Computed values

crystal  symmetry  system  functional  remark  result
Rb2CuAuCl2Br4  I4/mmm  at a pressure of 1.5 GPa  HSE06  doubtful: two programs disagree under PBEsol  calculated E_gap 1.0 eV
Pb4Cd2Se5Te  P-3m1  -  r2SCAN  -  atomic volume 28 Å³/atom